DFT results

Q: What does transition-state theory on ωB97M-V//r2SCAN+rVV10 give for tricarbonyl(trimethylenemethane)ruthenium adsorbed on a full inhibitor layer of butyltrihydroxysilane (bound by Si(nBu)(OH)3 → SiC4H11O3* + H*; 2.8 per nm²), less one molecule per cell, on methylated amorphous SiO2 with 2.8 Si-CH3/nm² and 1.4 OH/nm² (model of SiOCH) (1.45 nm² cell, gas at 10 Pa) (remark: not checked against measurements; one patch of a glass that a learned potential made; the slab may have a lower form; with estimated vibrations)?
A: The log10 of the equilibrium fractional coverage of the molecular (non-dissociated) precursor state at 250 °C, ignoring its reactions is -6.2.

Task: estimate the transition-state theory on HSE06-D3(BJ)//r2SCAN+rVV10 result for tricarbonyl(trimethylenemethane)ruthenium adsorbed on β-Si3N4(0001) with 6.0 OH and 6.0 NH per nm² (1.50 nm² cell, gas at 10 Pa) (remark: not checked against measurements; the slab has a lower form).
Answer: log10 of the equilibrium fractional coverage of the molecular (non-dissociated) precursor state at 250 °C, ignoring its reactions -8.1

Task: estimate the transition-state theory on r2SCAN+rVV10 result for RuO4 adsorbed on a full inhibitor layer of ethanol (bound by EtOH → C2H5O* + ½ H2; 6.7 per nm²) on bare TiN(100) (1.78 nm² cell, gas at 10 Pa) (remark: not checked against measurements; its electronic state is in doubt; the adsorbed precursor is ionized, so this holds only at about one per cell; with estimated vibrations).
Answer: log10 of the equilibrium fractional coverage of the molecular (non-dissociated) precursor state at 250 °C, ignoring its reactions -1.7

Q: What does transition-state theory on r2SCAN+rVV10 give for MoOF4 adsorbed on a full inhibitor layer of aniline (bound by aniline + OH* → C6H6N* + H2O; 4.5 per nm²), less one molecule per cell, on amorphous Al2O3 with 7.2 OH/nm² (1.11 nm² cell, gas at 10 Pa) (remark: not checked against measurements; one patch of a glass that a learned potential made; the adsorbed precursor has a lower state, perhaps behind a barrier; the slab has a lower form; with estimated vibrations)?
A: The log10 of the equilibrium fractional coverage of the molecular (non-dissociated) precursor state at 400 °C, ignoring its reactions is -5.3.